Simulation summary

Calculations on the (101̄0) surface plane of Mg₃Y₃IrPt₂ (space group P6̄2m, No. 189) (d_slab = 18.9 Å) with SG4 yield a density of states within about 0.2 eV of the Fermi energy of 0.692 states/eV per atom.
With HSE06, we obtain for the (101̄0) surface plane of Sc₄RuZnGa₂ (space group R3̄m, No. 166) (d_slab = 4.0 Å) a density of states within about 0.2 eV of the Fermi energy of 0.617 states/eV per atom.
Calculations on the (112̄0) surface plane of LaAg₂Zn (space group R3̄m, No. 166) (d_slab = 11.4 Å) with HSE06 yield a density of states within about 0.2 eV of the Fermi energy of 0.672 states/eV per atom.
With PBEsol, we obtain for the (100) surface plane of YPd₂Ga (space group Pnma, No. 62) (d_slab = 7.3 Å) (remark: doubtful) a density of states within about 0.2 eV of the Fermi energy of 0.626 states/eV per atom.
Calculations on the (010) surface plane of Au₇Zn₂Ga₂ (space group Imm2, No. 44) (d_slab = 18.5 Å) with PBEsol yield a density of states within about 0.2 eV of the Fermi energy of 0.281 states/eV per atom.
With r2SCAN, we obtain for the (110) surface plane of Heusler VNi₂Al (d_slab = 4.1 Å) a density of states within about 0.2 eV of the Fermi energy of 0.686 states/eV per atom.
Calculations on a slab cut parallel to the (100) plane of IrZn₈ (t_film ≈ 8 Å, surface ∥ parent {110}_cubic, outermost Zn → Ag) with optPBE-vdW yield a density of states within about 0.2 eV of the Fermi energy of 0.340 states/eV per atom.
With PBEsol, we obtain for Co4NiCu2 (space group R-3m) a density of states within about 0.2 eV of the Fermi energy of 0.858 states/eV per atom, a spin polarization near the Fermi level of -53.41 %, an isotropic shear modulus μ (Hill approximation) of 97.43 GPa, a polycrystalline Young's modulus (Hill) of 254.4 GPa, a stiffness matrix element C11 of 394.3 GPa and a stiffness matrix element C12 of 156.3 GPa.
With HSE06, we obtain for the (100) surface plane of ZrTi₄Ir (space group C2/m, No. 12) (d_slab = 8.1 Å) a density of states within about 0.2 eV of the Fermi energy of 0.640 states/eV per atom.
With r2SCAN, we obtain for Mg₂Rh₂Al (space group P4/mbm, No. 127) a density of states within about 0.2 eV of the Fermi energy of 0.247 states/eV per atom.
Calculations on the (100) surface plane of Nb₂MnSi₂ (space group P4/mbm, No. 127) (d_slab = 12.6 Å) with BEEF-vdW (remark: not the ground state) yield a density of states within about 0.2 eV of the Fermi energy of 0.770 states/eV per atom, a spin polarization near the Fermi level of 3.28 % and a maximum site-projected spin moment of 3.335 μ_B.
With HSE06, we obtain for a slab cut parallel to the (001) plane of RhPt₂ (thickness ≈ 12 Å, Ni substituted for the outermost Pt) a density of states within about 0.2 eV of the Fermi energy of 0.444 states/eV per atom, a spin polarization near the Fermi level of -62.61 % and a maximum site-projected spin moment of 1.402 μ_B.